First-principles data

compound  symmetry  case  theory  V/N [Å³ per atom]
Cd5HgSe6  No. 157  -  Stillinger-Weber (force field)  27.8
Ba2Zn4Al2SiGe  No. 38  -0.75% uniaxial strain along [001]  PBEsol  20.9
LaNiGe2Sn  I4mm  -  r2SCAN+rVV10  20.3
CsTiO6I  No. 149  -2% biaxial strain in the (0001) plane  MACE-MPA-0+D3(BJ) (machine-learned potential)  17.3
BaSrZnMoO6  No. 216  -  HSE06  12.9
Lu4CS2  Cmmm  -  optB88-vdW  20.6
Pb2HfOS3  Immm  -  PBEsol  21.7
RhAu  No. 123  -  r2SCAN  15.8
NbPdCu4  No. 216  -  PET-OMat-S (machine-learned potential)  13.2
MgAl2Te4  No. 166  -  r2SCAN+D3(BJ)  30.8
ScTiZn  No. 129  -  BEEF-vdW  18.5
Hg2Zn3S2Te3  No. 44  -  PBEsol  26.6